Calculations on gaseous VEt3(OH)⁻ (triplet, anion of: triethyl(hydroxo)vanadium) with ωB97X-D3(BJ) yield a center-to-ligand V-C separation of 2.112 Å, a d(V–O) of 1.889 Å, a θ_min(C–V–C) of 105 degrees, a ∠(C–V–C)_max of 108 degrees, a smallest carbon–vanadium–oxygen angle of 109 degrees and a max. bond angle C-V-O of 115 degrees.